First-principles data

| formula | symmetry | system | functional | result |
|---|---|---|---|---|
| Cu₁₀Hg₃Zn₂Sn₅S₂₀ | C2 | interstitial carbon atom (Cᵢ) | r²SCAN, against HSE06's band edges | defect's donor level, below the conduction-band bottom 0.85 eV; defect's deepest level, from the nearer band edge 0.01 eV |
| Sc₂AgAl(100) | P4/mmm | - | r²SCAN | surface energy 1.55 J/m2 |